formula  system  functional  remark  standard Gibbs energy change at 25 °C [kJ mol⁻¹]
aqueous conversion of [Cr(HO2)(OH)(H2O)4]⁺ (octahedral, quartet, ligand bound by 1 O, protonated at O) to [Cr(O2)(H2O)4]⁺ (octahedral, quartet, ligand bound by 2 O)  balanced by liquid water; ligand, in any protonation state: peroxide  r2SCAN-D4/SMD//B3LYP-D4 with no outer waters  not checked against measurements  7.4
aqueous conversion of [Si(C3H2O4)(C3H3O4)(OH)(H2O)2] (octahedral, singlet, ligand bound by 3 carboxyl O, protonated at carboxyl O) to [Si(C3H2O4)2(H2O)2] (octahedral, singlet, ligand bound by 4 carboxyl O)  balanced by liquid water; ligand, in any protonation state: malonate  r2SCAN-D4/SMD//B3LYP-D4 with no outer waters  not checked against measurements  -1.0